- TiIrAl4 in Cmmm, no. 65: SevenNet-l3i5 (machine-learned potential) (remark: without LO-TO splitting) highest phonon wavenumber at q = 0 (without LO–TO splitting) 397 cm-1